DFT results

amorphous InGaZnO4 with a low mass density of 5.53 g cm⁻³, Ga atom (bonded to 4 O; 3.32 Å from the defect) at an O vacancy (charge 0; the missing O was bonded to 2 In and 1 Ga; nearest metals Ga at 1.2 Å, In at 1.8 Å, In at 2.6 Å, Ga at 3.3 Å and Zn at 3.6 Å) by r²SCAN (remark: such values missed their lab check; a learned potential made the glass) => quadrupole coupling C_Q of ⁷¹Ga 11.8 MHz, field-gradient asymmetry η 0.21